Computed values

1. α-AlF3(01-12) with one added AlF3 unit, reaction Al* + 3 F* + SiH4(g) → AlHF2(g) + SiH3F(g) at the added Al atom (originally bonded to 5 F), 1.92 nm² cell: RPBE//r²SCAN+rVV10 (remark: r2SCAN+rVV10 missed its lab check on which materials etch) ΔE_rxn per atom removed (overall reaction) 2.27 eV
2. bulk ZrF4 in C2/c, etch reaction ZrF4(s) + 3 H(Me2amd)(g) → ZrF(Me2amd)3(g) + 3 HF(g) (Me2amd = N,N'-dimethylacetamidinate): rev-vdW-DF2//r²SCAN+rVV10 (remark: only r2SCAN+rVV10 has a lab check's verdict) ΔE_rxn per atom removed (overall reaction) 3.37 eV
3. NiO (100) surface, no adsorbates, reaction Ni* + 2 HCOOH(g) → Ni vacancy holding 2 H + Ni(HCOO)2(g) at a top Ni atom (originally bonded to 5 O), 1.38 nm² surface cell: HSE06-D3(BJ)//r²SCAN+rVV10 (remark: r2SCAN+rVV10 missed its lab check on which materials etch; another spin state is close in energy) ΔE_rxn per atom removed (overall reaction) 1.17 eV
4. a-Al2O3 with an areal fluorine density of 7.2×10¹⁴ cm⁻², reaction Al* + 3 F* + 2 CO(g) → Al vacancy + AlF3(CO)2(g) at a top Al atom (originally bonded to 2 O and 2 F), 1.11 nm² surface cell: rev-vdW-DF2//r²SCAN+rVV10 (remark: not checked against measurements; one patch of a glass that a learned potential made; the surface is metastable, as it has a lower form) ΔE_rxn per atom removed (overall reaction) 1.78 eV